{"formula": "a-InGaZnO (In:Ga:Zn = 3:1:1)", "case": "O atom (neighbours Ga at 1.82 Å (which has 4 O), In at 2.09 Å (6 O), In at 2.09 Å (5 O)), pristine structure from quench run 7, 1 eV line broadening, absolute energy scale set by the measured peak of ZnO", "xc": "r2SCAN with a full core hole", "remark": "not checked against measurements; a learned potential made the glass", "cross section at the 1st of 2 maxima in the O K-edge NEXAFS spectrum [Mb]": 1.08, "O K-edge absorption cross section at the 2nd of 2 peaks [Mb]": 0.91}
{"formula": "monoclinic zirconium oxide", "case": "N-Si pair (N_O–Si_Zr), charge 0, spin 1/2, on the O site with 4 Zr at a mean 2.21 Å, about C1 symmetry, nucleus: O with 1 Si at 1.65 Å and 2 Zr at 2.09 to 2.19 Å, 2.66 Å from the atom with the most spin", "xc": "DD-PBE0 on HSE06 geometries", "remark": "this charge is never the stable one", "isotropic hyperfine parameter a for ¹⁷O [MHz]": -6.46, "anisotropic ¹⁷O hyperfine coupling constant b (A∥ = a + 2b) [MHz]": -3.64, "¹⁷O C_Q [MHz]": -2.45, "net unpaired spin inside the atomic Voronoi polyhedron [electrons]": 0.020}
{"formula": "single Mg adatom on Si(100)-(2×1), with one OH and one H on each dimer, and every OH on the same side of the row", "xc": "transition-state theory on rev-vdW-DF2", "remark": "the same calculation in r2SCAN+rVV10 missed its lab check on barriers; the adatom is only metastable, as it can react with the surface; the search for paths was incomplete; a saddle lies slightly off the traced path; the prefactor is assumed, and may be tenfold off", "single-path hopping rate in the second most favorable direction at 25 °C [s⁻¹]": 2000, "single-path hopping rate in the second most favorable direction at 100 °C [s⁻¹]": 210000, "single-path hopping rate in the second most favorable direction at 250 °C [s⁻¹]": 4.3e+07, "single-path hopping rate in the second most favorable direction at 400 °C [s⁻¹]": 8.8e+08}
{"formula": "low-density a-InGaZnO4 (ρ = 4.75 g/cm³)", "case": "O atom (bonded to 2 In and 1 Ga; to 1 In, 1 Ga and 2 Zn without the defect; 1.73 Å from the defect) at an O vacancy (charge +2; the missing O was bonded to 3 In and 1 Ga; nearest metals In at 2.0 Å, In at 2.2 Å, Ga at 2.4 Å, In at 2.8 Å and Zn at 3.6 Å)", "xc": "LAK on r2SCAN geometries", "remark": "such values missed their lab check; a learned potential made the glass; includes a lasting rearrangement of the glass", "nuclear quadrupole coupling constant C_Q of ¹⁷O [MHz]": 4.32}
{"formula": "ordered Hf0.5Zr0.5O2", "sg": "Pc, no. 7", "case": "N interstitial, total magnetic moment 0 μB for q = +5 and 1 μB for q = +4, metastable configuration at q = +5", "xc": "HISS", "remark": "a lower electronic state was found; one charge is never the lowest (negative U); an unsure charge correction; a lower structure may be missing; such values missed their lab check", "structural relaxation energy of the q = +5 state from the atomic positions of the q = +4 state [eV]": 1.81, "Huang–Rhys factor in charge state +5, starting from the geometry of charge state +4": 46, "ħω_eff, charge state q = +5, along the +5/+4 configuration coordinate [meV]": 36, "structural relaxation energy of the q = +4 state from the atomic positions of the q = +5 state [eV]": 1.69, "Huang–Rhys factor in charge state +4, starting from the geometry of charge state +5": 42, "ħω_eff, charge state q = +4, along the +5/+4 configuration coordinate [meV]": 37}
{"formula": "glassy Ga2O3", "case": "Ga atom (bonded to 5 O at 1.88 to 2.02 Å), defect-free quenched configuration #8", "xc": "r2SCAN with semicore states", "remark": "such values missed their lab check; a learned potential made the glass; the sign means little, as η is near 1", "⁷¹Ga C_Q [MHz]": 13.8}
{"formula": "the reaction Hf(NH3)I2* → Hf(NH3)I* + I* on Hf/N-terminated HfN(100)", "xc": "optB88-vdW//rev-vdW-DF2", "remark": "this method puts whole depositions too far uphill", "reaction energy relative to isolated adsorbed species, without coadsorbate interactions [eV]": 0.44}
{"formula": "α-quartz SiO2(10-10) with 7.6 vicinal silanols per nm², after adsorbing 4.6 HF per nm²", "case": "surface unit cell of 1.31 nm²", "xc": "r2SCAN+rVV10", "mean QTAIM (Bader) atomic charge of added F bonded to 1 Si [e]": -0.87, "average F–Si bond length of added F bonded to 1 Si [angstrom]": 1.581}
{"formula": "adsorbate-free Al (111) facet", "case": "W atom (in Cl3W; bonded to 3 Cl, and to 6 Al of the surface) of the adsorbed product of the step WCl4* → WCl3* + Cl* (earlier: WCl5 dissociates at its bond to Cl), θ = 0.91 nm⁻²", "xc": "PBEsol ΔSCF on r2SCAN+rVV10 geometries", "remark": "its lab check passed, but had no case like this; its calibration, in a metal, may not carry over; the product may have lower forms; less sure for a transition metal in a compound", "binding energy of the W 4f7/2 photoemission line (zero at the Fermi level, calibrated using one measured line) [eV]": 30.79}
{"formula": "F adsorbed on clean Cu(100), coverage 7.9 nm⁻²", "case": "surface unit cell of 1.01 nm²", "xc": "r2SCAN+rVV10", "mean QTAIM (Bader) atomic charge in the starting surface, surface Cu subsequently bonded to 1 added F [e]": -0.02, "Q_Bader (mean, after modification) of surface Cu bonded to 1 added F [e]": 0.32, "mean d(Cu–Cu) of intact back bonds, pre-modification, surface Cu receiving 1 added F [angstrom]": 2.499, "average length of the unbroken Cu–Cu back bonds after surface modification, for surface Cu atoms with 1 added F attached [angstrom]": 2.513}
{"formula": "InAl3As4", "sg": "P-43m", "case": "Cu on Al's site, an ordered alloy", "xc": "r²SCAN", "remark": "this charge state isn't settled", "Bader charge on Cu for defect charge state q = 0 [e]": 0.32}
{"formula": "GaAl3P4", "sg": "P-43m", "case": "Zr on Al's site, an ordered alloy, in the growth that favours it most, with chemical potentials relative to the elements of -2.08 eV for Zr and -0.45 eV for Al", "xc": "r2SCAN with HSE06 band edges + a polaron self-interaction correction", "remark": "not checked against measurements", "ΔE_f(q = 0) with the Fermi energy at the VBM [eV]": 2.71}
{"formula": "decomposition of adsorbed acetylacetonate to CH3C(O)CHC(CH2)O* and H* over Rh(100)", "case": "acac: acetylacetonate", "xc": "RPBE//rev-vdW-DF2", "remark": "not checked against measurements", "reaction energy relative to isolated adsorbed species, without coadsorbate interactions [eV]": -0.03}
{"formula": "O substituting for N at the Σ3 (112)[1-10] symmetric tilt grain boundary in rock-salt TiN", "case": "area per solute atom of 0.88 nm²", "xc": "GGA-PBEsol", "remark": "not checked against measurements", "Rice-Wang ΔW_sep per solute, most favorable free-surface site on either side of the fracture (< 0 embrittling) [eV]": -0.94}
{"formula": "polar orthorhombic (Pca21) Hf0.5Zr0.5O2 with Sr on 6.25% of the cation sites and Ta on 12.5% of the cation sites", "case": "stress-free, one quasi-random Hf13Zr13Ta4Sr2O64 cell, single domain, axis 1 the long one and 3 along the polarization as counted from fluorite", "xc": "r2SCAN+rVV10", "e33^clamped-ion [C m⁻²]": 0.60, "e33^int [C m⁻²]": -1.83, "clamped-ion component C33 of the elastic tensor [GPa]": 440}
{"formula": "zinc-blende SiGe", "sg": "F-43m", "case": "Hg on Si's site, an ordered alloy, charge -1, spin 1/2, about Cs symmetry", "xc": "r2SCAN on HSE06 geometries", "remark": "sensitive to the k-mesh", "sum of Ge atomic spin populations [electrons]": 0.60, "sum of Hg atomic spin populations [electrons]": 0.11, "sum of Si atomic spin populations [electrons]": 0.29}